{"compound": "Sb6Se4Te5", "space_group": "P1", "system": "neutral Sb on the Te site (Sb_Te) (site 4 of 5), calculated in a cell of 30 atoms", "method": "PBE+D3(BJ)", "mean outward shift of the defect site's first shell of neighbours [Å]": -0.106, "largest shift of a host atom [Å]": 0.144}
{"compound": "silicon", "space_group": "I41/amd", "system": "neutral lattice vacancy (V_Si), +1% biaxial strain in the (001) plane, 32-atom supercell", "method": "DFT-PBE", "mean outward shift of the defect site's first shell of neighbours [Å]": -0.076, "largest shift of a host atom [Å]": 0.089}
{"compound": "Hf2AgCd", "space_group": "P4mm", "system": "neutral Ag-on-Hf antisite (next to 4 Ag and 8 Hf), under -1.5% of biaxial strain in the (001) plane, 32-atom cell", "method": "DFT-PBE", "mean outward shift of the defect site's first shell of neighbours [Å]": -0.020, "largest shift of a host atom [Å]": 0.053}
{"compound": "silver sulfide", "space_group": "Cmcm", "system": "neutral S vacancy (V_S), -2.4% biaxial strain in the (001) plane, 24-atom supercell", "method": "DFT-PBEsol", "mean outward shift of the defect site's first shell of neighbours [Å]": -0.555, "largest shift of a host atom [Å]": 1.340}
{"compound": "CoNiCu4", "space_group": "R-3m", "system": "neutral Co-on-Ni antisite, 24-atom cell", "method": "DFT-PBEsol", "mean outward shift of the defect site's first shell of neighbours [Å]": 0.003, "largest shift of a host atom [Å]": 0.004}
{"compound": "Al5Rh2", "space_group": "P63/mmc", "system": "neutral Al vacancy (V_Al) (next to 4 Al and 3 Rh), calculated in a cell of 28 atoms", "method": "DFT-PBEsol", "mean outward shift of the defect site's first shell of neighbours [Å]": -0.032, "largest shift of a host atom [Å]": 0.107}
{"compound": "NbTaLiNaO6", "space_group": "R3", "system": "neutral Nb vacancy (V_Nb), calculated in a cell of 40 atoms", "method": "DFT-PBEsol", "mean outward shift of the defect site's first shell of neighbours [Å]": 0.314, "largest shift of a host atom [Å]": 0.549}
{"compound": "ZrHfAl4C5", "space_group": "R3m", "system": "neutral C vacancy (V_C) (site 5 of 5), calculated in a cell of 33 atoms", "method": "DFT (LDA)", "mean outward shift of the defect site's first shell of neighbours [Å]": 0.092, "largest shift of a host atom [Å]": 0.483}
{"compound": "TaC", "space_group": "P63mc", "system": "neutral Ta vacancy (site 2 of 3), 36-atom cell", "method": "DFT-PBEsol", "mean outward shift of the defect site's first shell of neighbours [Å]": 0.186, "largest shift of a host atom [Å]": 0.397}
{"compound": "ordered MoSe1.75Te0.25", "space_group": "P3m1", "system": "neutral Se vacancy (V_Se) (site 3 of 7), calculated in a cell of 48 atoms", "method": "PBE+D3(BJ)", "mean outward shift of the defect site's first shell of neighbours [Å]": -0.043, "largest shift of a host atom [Å]": 0.049}
{"compound": "GaIn3Se2S2", "space_group": "P3m1", "system": "neutral Se vacancy (V_Se) (site 2 of 2), calculated in a cell of 32 atoms", "method": "PBE+D3(BJ)", "mean outward shift of the defect site's first shell of neighbours [Å]": -0.261, "largest shift of a host atom [Å]": 0.272}
{"compound": "titanium orthosilicate", "space_group": "F-43m", "system": "neutral O vacancy (V_O), calculated in a cell of 24 atoms", "method": "DFT-PBEsol", "mean outward shift of the defect site's first shell of neighbours [Å]": -0.223, "largest shift of a host atom [Å]": 0.298}